First-principles data

When AuFeOS (space group R3m) (biaxially strained by +1.2% in the (0001) plane) is calculated with r²SCAN, the largest atomic spin magnetic moment is 2.022 μ_B.
Experiment gives ZnO (F-43m) a band gap of 3.27 eV (zinc blende). We ran PBE0 on ZnO (space group F-43m) and found that its calculated band gap Eg is 3.03 eV.
When Cs2RbBiF6 (space group Fm-3m) is calculated with PBEsol, the calculated minimum direct energy gap is 4.803 eV.
We ran PBEsol on Co5Ni2Cu (space group P3m1) and found that its atomic volume is 10.6 Å³/atom.